DFT results

Compound	Method	Hole effective mass m_h* harmonically averaged over directions [mₑ]	lab value
B1 PbSe	DFT-PBE	0.131	hole mass 0.34 m_e (300 K)